Calculated properties

When Li$_{4}$UO$_{5}$ (I4/m, #87) ((001) biaxial strain, ε = +0.75%) is calculated with r2SCAN, the strain normal to the (001) plane is -0.403 %.
When W3Ge4 (I4/mmm) is calculated with r2SCAN, the density is 13.22 g/cm³, the mean distance to the nearest neighbour is 2.648 Å, the lattice constant a is 3.282 Å, the lattice constant c is 19.64 Å and the mean distance from the Ge site to its first shell of neighbours is 2.818 Å.
We ran B3PW91 on La2YScO6 (P-6m2) and found that its theoretical band gap is 3.41 eV.
We ran MGGAC on Ag3SF2 (Immm) and found that its density of states within about 0.2 eV of the Fermi level is 0.313 states/eV per atom.